Simulation summary

We ran r²SCAN+U on F12Ni3Rb4Tl (No. 229) and found that its electric field gradient (EFG) Vzz at rubidium nuclei is 3.21 ×10²¹ V/m², its EFG asymmetry parameter η at the Rb site is 0.00, its Rb quadrupolar coupling constant CQ (absolute value) is 10.4 MHz, its highest NQR transition frequency for Rb is 5.18 MHz, its electric field gradient (EFG) Vzz at thallium nuclei is 0.00 ×10²¹ V/m² and its electric field gradient (EFG) Vzz at nickel nuclei is -6.16 ×10²¹ V/m².

We ran r²SCAN+U on Ba4MnO12Ta3 (No. 229) and found that its plasma frequency ωp is 1.95 eV, its root mean square (RMS) electron velocity on the Fermi surface is 3.53 ×10⁵ m/s, its ρ0λ product is 46.6 ×10⁻¹⁶ Ω m² and its transport spin polarisation is -100 %.